First-principles data

| Crystal | Space group | Method | Result | measured |
|---|---|---|---|---|
| Sc3Zn2Al | P-3m1 | PET-MAD-S 1.6 (machine-learned potential) | elastic stiffness c44 40.01 GPa; polycrystalline Poisson's ratio ν (Hill average) 0.246; longitudinal sound velocity vl (polycrystalline) 5.554 km s⁻¹; speed of sound (shear waves, polycrystal) 3.223 km s⁻¹; θD from the mean sound velocity 400.4 K | - |
| TiHfCAs | P-6m2, hexagonal | PET-OMat-S (machine-learned potential) | elastic stiffness c44 143.4 GPa; polycrystalline Poisson's ratio ν (Hill average) 0.241; longitudinal sound velocity vl (polycrystalline) 5.865 km s⁻¹; speed of sound (shear waves, polycrystal) 3.425 km s⁻¹; θD from the mean sound velocity 462.0 K | - |
| MgS2O6 | R3, rhombohedral | SevenNet-0+D3(BJ) (machine-learned potential) | elastic stiffness c44 4.60 GPa; polycrystalline Poisson's ratio ν (Hill average) 0.234 | - |
| Ni2WCu | P4/mmm, tetragonal | PET-OMAD-S (machine-learned potential) | elastic stiffness c44 133.8 GPa; polycrystalline Poisson's ratio ν (Hill average) 0.324; longitudinal sound velocity vl (polycrystalline) 5.060 km s⁻¹; speed of sound (shear waves, polycrystal) 2.580 km s⁻¹; θD from the mean sound velocity 376.5 K | - |
| wurtzite BeO | P63mc | DFT-r2SCAN | elastic stiffness c44 146.8 GPa; polycrystalline Poisson's ratio ν (Hill average) 0.202; longitudinal sound velocity vl (polycrystalline) 12.08 km s⁻¹; speed of sound (shear waves, polycrystal) 7.384 km s⁻¹; θD from the mean sound velocity 1276 K | C44 148 GPa (bromellite), Poisson's ratio 0.26 (ceramic, 99.5% BeO), longitudinal speed of sound 12.157 km/s (wurtzite, 298 K, Hill average of single-crystal elastic constants, ultrasonic pulse), transverse speed of sound 7.41 km/s (298 K), Debye temperature 1173 K (approximate) |
| Pd4Mg3Al | I4/mmm, tetragonal | PET-OMat-S (machine-learned potential) | elastic stiffness c44 62.74 GPa; polycrystalline Poisson's ratio ν (Hill average) 0.378; longitudinal sound velocity vl (polycrystalline) 4.529 km s⁻¹; speed of sound (shear waves, polycrystal) 2.007 km s⁻¹; θD from the mean sound velocity 269.2 K | - |
| Ga2AsBi | I-42d, tetragonal | DFT-PBEsol | elastic stiffness c44 38.38 GPa; polycrystalline Poisson's ratio ν (Hill average) 0.264; longitudinal sound velocity vl (polycrystalline) 3.763 km s⁻¹; speed of sound (shear waves, polycrystal) 2.132 km s⁻¹; θD from the mean sound velocity 235.9 K | - |
| HfNbO4 | I-4m2 | MACE-MPA-0 (machine-learned potential) | elastic stiffness c44 30.54 GPa; polycrystalline Poisson's ratio ν (Hill average) 0.364; longitudinal sound velocity vl (polycrystalline) 5.358 km s⁻¹; speed of sound (shear waves, polycrystal) 2.474 km s⁻¹; θD from the mean sound velocity 346.1 K | - |